KRb3Pt2H4 in P-4m2, -1.6% uniaxial strain along [100] by ωB97X => theoretical Eg^dir 6.857 eV
Bi2AgLa in P4/nmm, #129 by N12 (remark: doubtful: it relaxed to a cell whose proportions differ from the given one's by over 8%) => formation energy -0.6 eV/atom
Nb2VCN2 in Amm2, #38 by HSE06 => electronic density of states near the Fermi level (within about 0.2 eV) 0.368 states/eV per atom
beta-silicon nitride by r2SCAN => a 7.606 angstrom, lattice parameter c 2.906 angstrom, crystallographic density Dx 3.201 g/cm^3, nearest-neighbor distance averaged over all atoms 1.732 angstrom, distance from nitrogen to the closest atom in its first coordination shell 1.729 angstrom, longest N bond length in the first coordination shell 1.736 angstrom [measured: a = 7.595, c = 2.902 Å (β, X-ray diffraction), density 3.187 g/cm³ (β, calculated from lattice constants)]
SnCu2Au2 in I4mm, #107 by r2SCAN => a 3.407 angstrom, lattice parameter c 14.16 angstrom, crystallographic density Dx 12.93 g/cm^3, nearest-neighbor distance averaged over all atoms 2.671 angstrom
SnGeS4 in I-4, #82 by LDA (remark: doubtful: it relaxed to a cell whose proportions differ from the given one's by over 8%; without LO-TO splitting) => highest optical phonon frequency at Γ 387 1/cm
MgCa3F8 in Immm, #71 by HSE06 (remark: doubtful: it includes the strain energy of another functional's geometry) => formation energy -3.9 eV/atom
KGaGeSeS3 in P1 by PET-OMat-S+D3(BJ) (machine-learned potential) => frequency of the lowest Γ-point optical mode (negative values denote imaginary frequencies) 49.08 1/cm
Co3NiRu4 in Im-3m, on the lattice of Co3NiMn4 by r2SCAN => electronic density of states near the Fermi level (within about 0.2 eV) 1.052 states/eV per atom, spin polarisation near the Fermi level 20.29 %, maximum local spin moment 1.920 μB
Sn3Hf2S10 in P-3m1, #164, strained +5.4% in shear between [11-20] and [0001] by r²SCAN+D3(BJ) => strain energy per atom 1.913 meV/atom, τ_shear 0.490 GPa
CsAgAu2Se2 in C2/m by PBEsol (remark: doubtful) => effective mass of electrons 0.40 mₑ
La2SSe2 in Immm, #71 by PBEsol => bulk modulus B 45 GPa
MgCd2Hg2Se5 in I-4m2, -2.4% uniaxial strain along [110] by r2SCAN => average volume per atom 28 Å³ per atom
CdMgO2 in R3m, #160, (0001) biaxial strain, ε = +3.6% by PBEsol => frequency of the lowest Γ-point optical mode (negative values denote imaginary frequencies) 95.24 1/cm, κl,avg (300 K) 18.40 W/m-K, lattice thermal conductivity κ⊥ (normal to c) at room temperature 21.10 W/m-K, average lattice thermal conductivity of the isotopically pure crystal at room temperature 19.53 W/m-K
SnAu7 in Fm-3m, #225 by rVV10 => electronic density of states near the Fermi level (within about 0.2 eV) 0.316 states/eV per atom
Ti3C2N in P-3m1, #164, +2.4% [1-100] uniaxial strain by mBEEF => electronic density of states near the Fermi level (within about 0.2 eV) 0.223 states/eV per atom